Compound, Symmetry, System, Method, E_surf [J m⁻²]
Zn2ScAlO5 (10-10), P63/mmc, -, r²SCAN, 1.2
Tl2Ag5In5(SO4)12, P2/m, (110) surface, r²SCAN, 1.2
Sr2BN2F (111), Pnma, -, r²SCAN, 0.8
Sr5Ta4O15, P-3m1, (0001) surface, r²SCAN, 0.9
ThCr2Si2-type SmIr2Si2 (104), -, -, r²SCAN, 1.9
Ag3Sn5P6, R3m, (0001) surface, r²SCAN, 0.3
Y5V2O12 (100), P-1, -, r2SCAN+U, 1.2
WNiPt (001), Pnma, no spin, r²SCAN, 2.6